First-principles data

Na2CdSiSeS3 [Cmm2]
functional: PET-OMat-S (machine-learned potential)
E_f: -0.86 eV atom⁻¹

PdEr2BaO5 [Immm]
functional: PET-OMat-S (machine-learned potential)
remark: without LO-TO splitting
top zone-centre optical mode: 826 cm-1

PuNaKCl6 [Cm], +1% biaxial strain in the (001) plane
functional: r2SCAN
largest local magnetic moment (spin contribution): 4.330 μB

C2Cl4N3P [Cmcm], +1% biaxial strain in the (001) plane
functional: rev-vdW-DF2
volume: 19.6 Å³ per atom

MgFeCl6 [R-3], spins ferromagnetic
functional: PBEsol
net magnetic moment μ: 0.25 Bohr magnetons per atom

Fe3N8 [R-3m], spins 120° order
functional: WC
net magnetic moment μ: 0.00 Bohr magnetons per atom

La6IrO12 [R-3], +2% biaxial strain in the (0001) plane
functional: SevenNet-l3i5+D3(BJ) (machine-learned potential)
E_strain: 7.577 meV/atom
average in-plane stress (tensile positive): 3.696 GPa

ZrMgS2 [P63/mmc]
functional: SOGGA11
elastic tensor component C33: 197.1 GPa
elastic tensor component C44: 69.25 GPa
νH: 0.244
longitudinal sound velocity vl (polycrystalline): 6.625 km/s
transverse wave speed cT in a polycrystalline solid: 3.856 km/s
Debye temperature (elastic): 489.4 K